Q: What does RPBE give for P trapped at a vacancy in Co (P63/mmc) (ferromagnetic, vacancies in equilibrium, under 1 bar each of PH3 and H2, if no compound forms) (remark: not checked against measurements; beyond the dilute limit, so only a formal value)?
A: The log10 of the phosphorus solubility (atoms per host atom) at 100 °C is 7.4, the log10 of the phosphorus solubility (atoms per host atom) at 400 °C is 4.8 and the log10 of the phosphorus solubility (atoms per host atom) at 800 °C is 3.7.

Q: What does r2SCAN+rVV10 on rescaled r2SCAN geometries give for P trapped at a vacancy in Al (Fm-3m) (vacancies in equilibrium, under 1 bar of P2, if no compound forms) (remark: not checked against measurements; beyond the dilute limit, so only a formal value)?
A: The log10 of the phosphorus solubility (atoms per host atom) at 100 °C is 3.1, the log10 of the phosphorus solubility (atoms per host atom) at 400 °C is 0.5 and the log10 of the phosphorus solubility (atoms per host atom) at 800 °C is -0.7.

Q: What does DFT-r2SCAN give for interstitial P in titanium (Ti) (P6_3/mmc, hexagonal) (under 1 bar of P2, if no compound forms) (remark: not checked against measurements; beyond the dilute limit, so only a formal value)?
A: The log10 of the phosphorus solubility (atoms per host atom) at 100 °C is 23.2, the log10 of the phosphorus solubility (atoms per host atom) at 400 °C is 10.7 and the log10 of the phosphorus solubility (atoms per host atom) at 800 °C is 4.9.

Task: estimate the PBEsol on rescaled r2SCAN geometries result for interstitial P in Ni2Al3 (P-3m1, trigonal) (P takes a site of Al and pushes that atom out, under 1 bar each of PH3 and H2, if no compound forms) (remark: not checked against measurements).
Answer: log10 of the phosphorus solubility (atoms per host atom) at 100 °C -6.1 and log10 of the phosphorus solubility (atoms per host atom) at 400 °C -3.1